DFT results

Task: estimate the HSE06 result for Si2BP [I-42d].
Answer: calculated smallest direct band-gap energy E_g,dir 0.95 eV

Task: estimate the HSE06 result for As₂Se₃ [P2₁].
Answer: calculated smallest direct band-gap energy E_g,dir 1.74 eV and calculated band gap with SOC 1.70 eV
Measurements on As2Se3 (amorphous) find an optical gap of 1.8 eV (300 K, optical absorption). Measurements on As2Se3 (phase not stated) find a smallest direct gap of 2.0 eV (single crystal, 300 K, optical absorption).